Simulation summary

NpCl4 in C2/m
functional: r2SCAN+rVV10
hole eff. mass (in-plane): 5.1 m₀
effective hole mass for density of states calculations: 5.3 m₀
valence band effective density of states Nv at 300 K: 3.1e+20 cm⁻³
separation of the two highest valence bands in the VBM spin channel: 0.04 eV
energy spacing ΔE between the α- and β-spin valence-band tops: 0.47 eV

K₂AgAsBr₆ in R-3, #148
functional: r2SCAN+rVV10
atomic volume: 30 Å^3/atom

Ca₂CoNpO₆ in P2₁/c, #14
functional: r2SCAN+U
⟨V_Bader⟩(Ca): 11.7 Å^3
⟨V_Bader⟩(Co): 9.1 Å^3
⟨V_Bader⟩(Np): 13.7 Å^3
⟨V_Bader⟩(O): 13.4 Å^3

La₂Pt₉Zn in Cmmm, #65
functional: r2SCAN
ρλ product along the least favorable axis: 21.8 ×10⁻¹⁶ Ω m²

Rh₅Pd in P4/mmm, #123
functional: r2SCAN
wavelength of the dip in reflectivity: 400 nm
R_min at the reflectivity dip: 75 %

C₁₇H₁₅NO₅ in P-1, #2
functional: r2SCAN+rVV10
DOS effective mass md* of the conduction band: 10 m₀
300 K effective density of conduction-band states NC: 8e+20 cm⁻³
energy separation to the next conduction band: 0.03 eV
hole effective mass mh*: 20 m₀
effective hole mass for density of states calculations: 9.9 m₀
valence band effective density of states Nv at 300 K: 7.8e+20 cm⁻³

MgTe in P4₂/mnm, #136
functional: r2SCAN+rVV10 shifted to the HSE06 gap
refractive index in the long-wavelength limit: 2.23
ion-clamped dielectric constant: 4.98
refractive index at 589 nm: 2.36
long-wavelength birefringence: 0.002
589 nm birefringence: 0.003
Abbe number (νd): 13

CsRb₂Cl₃ in Immm, #71
functional: r2SCAN+rVV10
shortest Rb–Cl bond length: 3.25 angstrom
shortest Cs–Cl bond length: 3.35 angstrom